RPBE run on Cl2/NH-terminated TiN(111), NH filling the next N layer, coverage 1.08 per nm², reacted: split into 2 × Cl (on Ti), 1 Cl-Cl bond opened (remark: an idealized termination) finished: shortest bond from adsorbate Cl to surface Ti = 2.41 angstrom